First-principles data

| Formula | Space group | System | Method | Remark | Volume [Å³ per atom] |
|---|---|---|---|---|---|
| Sr2Cu2SiGe | P-6m2 | - | mBEEF | - | 23.2 |
| HfZrS$_{2}$Te$_{2}$ | P$\bar{3}$m1 | +1% biaxial strain in the (0001) plane | DFT (LDA) | - | 24.4 |
| Cr$_{5}$NiPt$_{2}$N$_{2}$ | I4/mmm | - | PET-OMat-S (machine-learned potential) | - | 11.6 |
| MgAl$_{2}$SiO$_{6}$ | R$\bar{3}$ | - | SCAN+rVV10 | - | 8.8 |
| Li$_{3}$VSe$_{4}$ | P$\bar{4}$3m | - | DFT-r2SCAN | - | 29.1 |
| CuHgTlTe3 | Cm | - | DFT-r2SCAN | - | 32.7 |
| L12 Co$_{3}$Pt | - | - | DFT-HSE06 | doubtful: the cell isn't fully relaxed | 12.7 |
| GaAl4N3As2 | R3m | - | MACE-MPA-0 (machine-learned potential) | - | 15.2 |
| CaIrNiSi$_{2}$ | I$\bar{4}$m2 | - | DFT-r2SCAN | - | 15.9 |
| Na2In2TeSe3 | C2 | - | MACE-MPA-0 (machine-learned potential) | - | 32.9 |
| AuSbSe2 | R-3m | - | PET-OMAD-S (machine-learned potential) | - | 30.2 |
| MoAlN$_{2}$ | P3m1 | - | DFT-PBEsol | - | 11.0 |